Computed values

RPBE + defect scattering theory gives substitutional As in Mo (molybdenum) in Im-3m, #229 a Δρ_0/c in the dilute limit of 6.81 μΩ cm per at.%.

HSE predicts that C on the O site in ZnO (zinc(II) oxide) (charge -1, spin 1/2, about C1 symmetry, nucleus: Zn with 1 C at 1.97 Å and 3 O at 2.00 to 2.04 Å, 1.97 Å from the atom with the most spin) (remark: the isotropic part lacks core polarization) has a ⁶⁷Zn A-tensor principal value closest to zero of 45.5 MHz, a ⁶⁷Zn HFC tensor eigenvalue of intermediate magnitude of 48.8 MHz and a ⁶⁷Zn HFC tensor eigenvalue of greatest magnitude of 66.1 MHz.

rev-vdW-DF2 predicts that the surface reaction CH3CH2OH* + Cl* ⟶ CH3CH2O* + HCl* on the Rh(111) slab (remark: this method missed its lab check; a lower path, on which other bonds change too, may exist) has an activation energy relative to the separately adsorbed reactants of 1.74 eV.

optB88-vdW//rev-vdW-DF2 predicts that NH3* → NH2* + H* on acac-precovered Ru(0001) (2.5 acac/nm²) (1.59 nm² cell, acac: acetylacetonate) (remark: the same calculation in rev-vdW-DF2 missed its lab check on clean surfaces' barriers; the barrier may be too high, as the path starts above the reactants' lowest state; the clean surface's cell may differ in width) has a change in transition-state energy from the clean surface, with both energies relative to the gas of 0.22 eV.

r2SCAN+rVV10 gives the band of the rock of CH3 bonded to C (mixed with the N-C stretch of CH2 bonded to C and N; the 3rd highest in wavenumber of 4 such; 2 modes per cell) at the reacting site after the step O-H* + Hf(NEtMe)4 → O-Hf(NEtMe)3* + HNEtMe on amorphous SiO2 with a surface OH density of 4.1 nm⁻² (slab model with a cell area of 1.5 nm²) (remark: such values missed their lab check in r2SCAN+rVV10; one small patch, and a learned potential made the glass; the product may have lower forms) an intensity-weighted mean harmonic frequency of 891 1/cm and a harmonic frequency ω of the deuterated analog (D for H) of 723 1/cm.

rev-vdW-DF2 predicts that the band of the bend of OH bonded to two Hf (the 2nd highest in wavenumber of 4 such; one mode per cell) at the reacting site after the step O-H* + WF6 → O-WF5* + HF on hydroxylated monoclinic HfO2(-111), with 2.3 terminal OH and 2.3 bridging OH per nm² (1.3 nm² cell) (remark: not checked against measurements; the product may have lower forms) has an IR intensity per cell from the dynamic dipole normal to the surface of 1.8 km/mol.

r2SCAN+rVV10 predicts that W(CO)6 adsorbed on bare α-Al2O3(0001) (coverage 0.73 per nm², intact) has a slab deformation energy of 0.17 eV, an E_def(adsorbate) of 0.04 eV, an interaction energy (E_int) of the distorted fragments, adsorbate and surface of -1.53 eV and a nonlocal vdW term of the adsorption energy of -0.43 eV.

rev-vdW-DF2//r2SCAN+rVV10 predicts that the reaction Ru(EtCp)2 → C14H17Ru* + H* (by C-H scission; Ru(EtCp)2 = bis(ethylcyclopentadienyl)ruthenium) at a full inhibitor layer of 1,3-dimethylimidazol-2-ylidene (bound by IMe → C5H7N2* + ½ H2; 3.4 per nm²), less one molecule per cell, on bare Cu(111) (1.48 nm² cell) (remark: not checked against measurements) has a reaction energy with the products still adsorbed, referenced to the separated reactants of 0.37 eV.

HSE predicts that Mo on the Sc site in ordered Sc0.125Al0.875N in Cm, #8 (ordered alloy) (remark: less sure for a partly filled d or f shell; the host's gap may be too narrow) has a (0/−) CTL above the VBM of 4.45 eV and a (0/−) CTL below the CBM of 0.93 eV.

r²SCAN predicts that a Zn atom (bonded to 5 O; 3.01 Å from the defect) at an O vacancy (charge +2; the missing O was bonded to 4 In; nearest metals In at 2.1 Å, In at 2.2 Å, In at 2.4 Å, In at 2.8 Å and Zn at 3.0 Å) in indium zinc oxide (amorphous, 1 In per 2 Zn) (remark: such values missed their lab check; a learned potential made the glass; includes a lasting rearrangement of the glass; the sign means little, as η is near 1) has a zinc-67 quadrupolar coupling C_Q of 23.1 MHz and a quadrupolar asymmetry parameter η_Q of 0.99.

transition-state theory on rev-vdW-DF2//r2SCAN+rVV10 gives Mo(CO)6 adsorbed on silicon (100) surface, 2×1 dimer reconstruction, with one hydrogen atom on each dimer atom (1.18 nm² slab cell, gas phase at 10 Pa) (remark: not checked against measurements) a log₁₀ of the equilibrium fractional surface coverage of the undissociated molecule at 250 °C, reactions excluded of -10.1.

r2SCAN+rVV10 gives MoCl5 adsorbed on a full inhibitor layer of methanethiol (bound by MeSH → CH3S* + ½ H2; 6.2 per nm²), less one molecule per cell, on bare TiN(100) slab (1.78 nm² periodic slab model) (remark: not checked against measurements; it binds more strongly between the inhibitors; its electronic state is in doubt; the adsorbed precursor is ionized, so this holds only at about one per cell) an adsorption energy of the intact molecule, negative when bound of -1.52 eV.